Simulation summary

We ran r²SCAN+rVV10 on tetragonal Al4 Ga14 Li4 Rb1 Ti16 [P4/mmm, no. 123] and found that its magnetic moment per atom is 0.0 μB per atom.
When Pd5Ge3 [C2/c] is calculated with r²SCAN, the elastic shear modulus is 35 GPa and the elastic modulus is 96 GPa.
When hexagonal F1 La1 O3 Si1 [P6̄2c, no. 190] is calculated with HSE, the calculated VBM–CBM gap is 7.1 eV.
We ran r²SCAN on orthorhombic Fe1 Mo1 P1 [Pnma, no. 62] and found that its elastic shear modulus is 154 GPa and its elastic modulus is 391 GPa.
We ran r²SCAN on monoclinic Al2 Mg1 N4 Sn1 [Pc, no. 7] and found that its magnetic moment per atom is 0.0 μB per atom.
When orthorhombic Fe2 Na1 Ni1 [Cmcm, no. 63] is calculated with r²SCAN, the largest atomic magnetic moment is 2.91 Bohr magnetons, the μ_0M_s is 0.00 T, the absolute spin polarisation at the Fermi level is 0.00 % and the energy of the lowest non-ferromagnetic order relative to the ferromagnetic state is -7 meV per magnetic atom.
We ran r²SCAN+U with independent particles and HSE06's gap, at 589 nm on tetragonal Mn1 Ni3 O4 [I4/mmm, no. 139] (gap: HSE06, wavelength: 589, thickness: 500) and found that its index of refraction at λ = 589 nm (if hν is below the direct bandgap) is 2.26 and its birefringence Δn at 589 nm for a photon energy below the direct gap is 0.076.
When hexagonal Ac1 Ge3 [P6₃/mmc, no. 194] is calculated with r²SCAN, the elastic shear modulus is 32 GPa and the elastic modulus is 83 GPa.